Computed values

| compound | space group | method | Voigt-Reuss-Hill Poisson ratio ν<sub>VRH</sub> | aggregate compressional wave velocity V<sub>P</sub> [km/s] | v<sub>t</sub> (polycrystal) [km/s] | Debye temperature derived from elastic moduli [K] |
|---|---|---|---|---|---|---|
| cubic Ta<sub>6</sub>IrRh | Pm-3 | DFT (PBEsol) | 0.288 | 4.934 | 2.690 | 349.5 |